First-principles data

Compound  Method  Remark  E_ad at the lower side of the step edge (isolated-atom reference, negative = stable) [eV]
single Zn adatom at a close-packed step on vicinal Ir(100)  r²SCAN+rVV10  this method missed its lab check on metal adatoms  -3.278
Ni/Pd(111) (single adatom, B step, triangular microfacet)  DFT (PBEsol)  the same calculation in r2SCAN+rVV10 missed its lab check on metal adatoms; the program warned about an electronic state  -4.784
Mn/Os(0001) (single adatom, B step, triangular microfacet)  r²SCAN+rVV10  this method missed its lab check on metal adatoms  -4.239
Zr/Hf(0001) (single adatom, B step, triangular microfacet)  RPBE  the same calculation in r2SCAN+rVV10 missed its lab check on metal adatoms  -5.472
a single Au adatom at a close-packed step of Ag(100)  RPBE  the same calculation in r2SCAN+rVV10 missed its lab check on metal adatoms  -2.482
Nb/Ru(0001) (single adatom, B step, triangular microfacet)  RPBE  the same calculation in r2SCAN+rVV10 missed its lab check on metal adatoms  -6.748